a-SiO2 with a surface OH coverage of 4.1 per nm², (1-ethyl-1,4-cyclohexadiene)(ethylbenzene)ruthenium adsorbed on a full inhibitor layer of (dimethylamino)trimethylsilane (bound by SiMe3(NMe2) + H* → SiC3H9* + C2H7N; 2.8 per nm²), less one molecule per cell,, slab cell with a surface area of 1.45 nm²; r2SCAN+rVV10 (remark: one patch of a glass that a learned potential made; the slab has a lower form); shortest distance from the molecule's H to the surface's Si 3.06 Å; height of the precursor's Ru above the undisturbed layer's top heavy atom 1.3 Å; net Bader charge of the adsorbed molecule 0.00 e